First-principles data

tin platinum sulfide (SnPt2S6) in P-31m, (0001) plane strained biaxially by +2%, remaining dimensions unchanged by PBE+D3(BJ) (remark: doubtful) -> low-frequency dielectric constant 14.6